First-principles data

1. amorphous SiO₂ bearing 4.1 OH groups per square nanometer, O atom (in a molecule with no bond to the surface; bonded to C and Si; accepting an H bond from O) of intact adsorbed SiMe3(OMe), adsorbed at a surface density of 0.69 × 10¹⁴ per cm²: PBEsol ΔSCF on r2SCAN+rVV10 geometries (remark: its lab check passed, but had no case like this; one small patch, and a learned potential made the glass; the surface is metastable, as it has a lower form) O 1s core-level binding energy (CLBE, from the surface's pre-adsorption vacuum level, aligned to one measured peak) 537.74 eV, O 1s binding energy shift relative to the substrate peak -0.42 eV
2. bare Pd(111), surface Pd atom (bonded to 9 Pd, and to Cl of the adsorbate; level with the adsorbate-free surface's top heavy atom; one of 3 alike) beside the adsorbed product of the step MoO2Cl2 → MoO2Cl* + Cl*, coverage 0.95 per nm²: RPBE ΔSCF on r2SCAN+rVV10 geometries (remark: its lab check passed, but had no case like this; the product may have lower forms) E_B(Pd 3d5/2) (E_F = 0, calibrated to one experimental line) 335.02 eV, Pd 3d5/2 binding energy shift relative to the substrate peak -0.07 eV
3. first intermediate in the aqueous cleavage of the Si-N bond of Si(NH2)2F-NHSiH3 (a cluster model of silicon nitride) by acid hydrolysis with H3O⁺, no further explicit waters, etchant at 1 mol/L, associative path; at this point: adduct: B3LYP-D4/C-PCM length of the Si–N bond to the leaving group 1.712 angstrom, new Si–O bond length 1.654 angstrom, ∠(new ligand–central atom–leaving group) 125 degrees
4. oxygen interstitial (O_i) in a-InGaZnO₄ quenched at a rate of 3 K/ps, at a site where it rests at charge 0 as a peroxide ion, with O bonded to Ga at 1.98 Å, In at 2.39 Å, In at 2.48 Å, and O bonded to Zn at 2.09 Å, Zn at 2.12 Å, Ga at 2.13 Å, Fermi level at the conduction band minimum, against ½O2: r²SCAN (remark: a learned potential made the glass; not checked against measurements, and a related check on crystals missed; one site in one model) ΔE_f (charge 0) 0.66 eV
5. the aqueous equilibrium [Al(HO2)(H2O)5]²⁺ + HO2⁻ ⇌ [Al(HO2)2(H2O)4]⁺ + H2O, ligand, in any protonation state: peroxide: ωB97M-V/SMD//B3LYP-D4 with no outer waters (remark: this method missed its lab check; the method's mean absolute error on like measurements is 8.1 log units) log stability constant (log₁₀ K) at 25 °C 16.3, standard reaction Gibbs energy at 25 °C -93.1 kJ mol⁻¹
6. gaseous MoHF, name: fluorohydridomolybdenum: binary-encounter-Bethe (BEB) theory on Hartree-Fock orbitals with an ωB97M-V threshold (remark: not checked against measurements; Hartree-Fock's electronic state may differ from DFT's) electron-impact TICS at 10 eV 0.150 Å², electron-impact TICS at 12 eV 0.439 Å², electron-impact TICS at 15 eV 1.29 Å², electron-impact TICS at 20 eV 2.68 Å², electron-impact TICS at 30 eV 4.54 Å², electron-impact TICS at 50 eV 5.95 Å²
7. MoS₂/Al₂Se₃ heterobilayer with polar α-In₂Se₃-type Al₂Se₃, 2×2/√3×√3 stacking, 30° rotation, mismatch taken up by the polar layer, its dipole and fourfold-coordinated side facing MoS₂: rev-vdW-DF2 with spin-orbit coupling (remark: not checked against measurements) CBM of MoS₂ relative to the CBM of the polar layer -1.384 eV, conduction band minimum of MoS₂ relative to the vacuum level below the polar layer -6.065 eV
8. TiN(111), with a full layer of F in the places of the next N, reaction Mo(CO)6 → Mo(CO)5* + CO, 0.93 nm² cell: optB88-vdW//r2SCAN+rVV10 (remark: not checked against measurements) energy of the adsorbed products relative to the separated reactants 0.59 eV, reaction energy from the separated reactants to the separated products 0.82 eV, ΔE_des (gaseous product) 0.23 eV
9. AlHF₂* → AlF₂* + H* on Al/Rh-terminated RhAl(110): rev-vdW-DF2 (remark: this method puts whole depositions too far uphill) reaction energy for separately adsorbed reactants and products -0.01 eV
10. the gas-phase ion-pair formation e⁻ + Ga(CH2tBu)Cl2 → GaCl2⁻ + CH2tBu⁺ (rearranged) + e⁻: B2GP-PLYP-D3(BJ)//ωB97X-D3(BJ) (remark: not checked against measurements) minimum energy thermochemically required for the reaction at 0 K 6.59 eV
11. a 4-layer stack of WS2 in AbA BcB AbA BaB stacking, sites lettered from the bottom, anions in capitals: HSE06 on r2SCAN+rVV10 geometries (remark: not checked against measurements) projected weight of the lowest-energy conduction band state on layer 1 from the bottom 0.00 %, projected weight of the lowest-energy conduction band state on layer 2 from the bottom 0.00 %, projected weight of the lowest-energy conduction band state on layer 3 from the bottom 100 %, projected weight of the lowest-energy conduction band state on layer 4 from the bottom 0.00 %
12. gaseous Ni(CO)3(SMe2), name: tricarbonyl(dimethyl sulfide)nickel: ωB97M-V//ωB97X-D3(BJ) proportion of Ni 3d character in the vertically ionised molecular orbital 69 %, proportion of C 2p character in the vertically ionised molecular orbital 10 %, proportion of S 3p character in the vertically ionised molecular orbital 8 %, proportion of O 2p character in the vertically ionised molecular orbital 6 %, r_rms of the orbital vacated on vertical ionisation 1.4 angstrom
13. free-standing rutile (P42/mnm) TiO₂(001) slab with 10 cation layers, 2 adsorbed NH₃ per face in a 2×2 cell (84 Å²): r2SCAN+rVV10 (remark: not checked against measurements; sensitive to the arrangement of H; the k-mesh can miss a band edge) ionization energy averaged over both surfaces 5.58 eV, E_vac − E_CBM averaged over both faces 3.16 eV, computed bandgap (counting any surface states) 2.43 eV
14. Mo(C₆H₆)₂ adsorbed on the Si-terminated Mo₃Si(110) surface: r2SCAN+rVV10//rev-vdW-DF2 (remark: the same calculation in rev-vdW-DF2 missed its lab check on binding energies) free energy of adsorption with harmonic vibrational contributions at 200 °C and 10 Pa 0.15 eV, free energy of adsorption with harmonic vibrational contributions at 300 °C and 10 Pa 0.40 eV, free energy of adsorption with harmonic vibrational contributions at 400 °C and 10 Pa 0.64 eV
15. the gas-phase reaction LaCp3 + H2O → LaCp2(OH) + CpH: transition-state theory on ωB97M(2)//PBE0-D3(BJ) (remark: not checked against measurements; the saddle lies below the separated products; the barrier from the reactants' complex may be much higher) log10 of the pseudo-first-order rate constant in s⁻¹ at 100 Pa of co-reactant and 200 °C -1.1, log10 of the pseudo-first-order rate constant in s⁻¹ at 100 Pa of co-reactant and 300 °C -0.3, log10 of the pseudo-first-order rate constant in s⁻¹ at 100 Pa of co-reactant and 400 °C 0.2
16. AlCl₃ adsorbed on Br-terminated Si(100)-(2×1) with one Br per dimer atom, molecularly adsorbed at 0.85 per nm²: RPBE-D3//r2SCAN+rVV10 (remark: not checked against measurements; counts from the monomer, though the vapour can be largely dimers) E_ads (negative for stable adsorption) -0.41 eV
17. a free-standing (011) film of 8 cation layers cut from polar orthorhombic (Pca21) HfO2, polar axis c, with 3 × (O added as a peroxide) on each face per 37 Å² cell: PBEsol on r2SCAN+rVV10 geometries (remark: not checked against measurements; includes the effect of the field from its faces' net charge) slab energy in excess of the bulk crystal and free O₂ at 0 K, divided by the total area of both surfaces 2.197 J m-2, energy above the monoclinic bulk (space group P21/c), with O₂ referenced to the free molecule at 0 K 696.7 meV per cation
18. the gas-phase dissociative ionization e⁻ + YFCl2 → YFCl + Cl⁺ + 2 e⁻: PBE0-D3(BJ)//ωB97X-D3(BJ) (remark: not checked against measurements) minimum energy thermochemically required for the reaction at 0 K 18.19 eV
19. 1H-MoSe₂ monolayer, free-standing, with one top-side Se point vacancy and one Mn atom, as adsorbed, incident from above: r2SCAN+rVV10 (remark: this method missed its lab check) height relative to the layer mid-plane (negative below) 1.85 angstrom
20. free pair of neutral boron and germanium atoms, lowest state identified, spin-unrestricted SCF: scalar-relativistic r2SCAN number of unpaired electrons (n_α − n_β) at r = 0.35 Å 1, number of unpaired electrons (n_α − n_β) at r = 0.4 Å 1, number of unpaired electrons (n_α − n_β) at r = 0.45 Å 1, number of unpaired electrons (n_α − n_β) at r = 0.5 Å 1, number of unpaired electrons (n_α − n_β) at r = 0.6 Å 1, number of unpaired electrons (n_α − n_β) at r = 0.7 Å 1
21. Ru(0001), with a quarter layer of O in hcp hollows (2×2), etch step *Ru + *OH + HBr(g) → *Ru-Br + H2O(g) (HBr turning OH into H2O; once the site has reacted with 1 HBr), in-plane supercell area: 1.01 nm2: rev-vdW-DF2//r2SCAN+rVV10 (remark: not checked against measurements; a barrierless path may exist; a better way to the gas may need less; a higher saddle may lie on the way; a lower path may exist; other bonds change too; the reference surface relaxed to a lower form; the saddle covers only a later part of the step; the saddle may be that of another motion) overall activation barrier including product desorption (maximum energy increase from any state to a subsequent one) 0.29 eV
22. TaNiB₂ in Pnma, relaxed using the r2SCAN functional, b the shortest axis and c the longest: LAK + Boltzmann transport with a constant mean free path (remark: the same calculation in r2SCAN missed its lab check; a component's sign depends on the scattering that is assumed; so anisotropic that a polycrystal's value can lie far from the mean) low-field Hall coefficient R_0 for H ∥ a at T = 295 K 4.45 ×10⁻¹⁰ m³/C, initial slope dρ_H/dB of the ordinary Hall resistivity for B ∥ b at 295 K (negative if electron-like) 11.1 ×10⁻¹⁰ m³/C, normal Hall coefficient at 295 K in a weak magnetic field parallel to c (negative for n-type conduction) 0.662 ×10⁻¹⁰ m³/C, ordinary Hall effect (OHE) coefficient averaged over orientations at 295 K (weak field, negative for electrons) 5.42 ×10⁻¹⁰ m³/C
23. solution-phase reaction H₃PO₄ + Ge(OH)₃(OSiH₃) → P(O)(OH)₂(OGe(OH)₃) + SiH₃(OH) (solvent: water), 1 M undissociated species in pure water, implicit solvent only: ωB97M-V/C-PCM//B3LYP-D4 (remark: checked against only a few measurements) Gibbs free energy change for the reaction at 25 °C 9.4 kJ mol⁻¹
24. Al(N(CH₃)₂)3* + CuI* → Al(N(CH₃)₂)3I* + Cu* on the Al-terminated θ-CuAl₂(001) surface: harmonic transition-state theory on optB88-vdW//rev-vdW-DF2 (remark: the same calculation in rev-vdW-DF2 missed its lab check on barriers; the saddle is only one stage's, and another may be higher; DFT didn't follow the whole path) log10 of the forward reaction rate per site in s⁻¹ at unit coverages and 200 °C -1.5, log10 of the forward reaction rate per site in s⁻¹ at unit coverages and 300 °C 0.8, log10 of the forward reaction rate per site in s⁻¹ at unit coverages and 400 °C 2.4